First-principles data

Calculations on B_C in TaNbC2 [R-3m, rhombohedral] (1 in 14) with DFT (PBEsol) yield a substitutional energy of 0.05 eV.